Simulation summary

| Compound | Space group | Case | Functional | Remark | Result |
|---|---|---|---|---|---|
| Hf2TaW6 | C2/m | - | HSE12 | - | volume 17 Å³ per atom |
| ordered Sn₀.₈Ge₀.₂Te | I4 | - | DFT (PBEsol) | - | calculated band gap 0.2 eV |
| CsRbNiI5 | Imm2 | - | WC | doubtful: it includes the strain energy of another functional's geometry | formation energy -1.1 eV per atom |
| AgCa₂GaTe₄ | I4̄2m | - | SevenNet-0 (machine-learned potential) | - | lowest optical phonon at the zone centre (negative if imaginary) 30.21 cm⁻¹ |
| MnCo₂In | Fm3̄m | on the lattice of MnCo2Al | DFT (PBEsol) | - | magnetic moment 1.0 μB per atom |
| YLuTa₂N₄O₂ | Fmm2 | - | LC-ωPBE | - | calculated smallest direct gap 6.610 eV; median energy of the optical transitions 11.33 eV |
| CsCuTlBi | R3m | - | DFT-LDA | - | formation energy -0.1 eV per atom |
| Sr3TiFe2O9 | P4/mmm | - | r2SCAN meta-GGA | - | volume 12 Å³ per atom |
| SrSnSb₂O₈ | C2/m | - | DFT (PBEsol) | - | electron effective mass 0.32 electron masses |
| Ba₃FeSn₂O₉ | P3̄m1 | - | LDA+U | - | magnetic moment 0.3 μB per atom |
| cubic spinel CdIn₂O₄ | - | at 4 GPa | HSE06 hybrid DFT | - | calculated smallest direct gap 2.727 eV |
| TiNiC2 | P4/nmm | - | DFT (PBEsol) | - | density of states within about 0.2 eV of the Fermi level 0.407 states/eV per atom |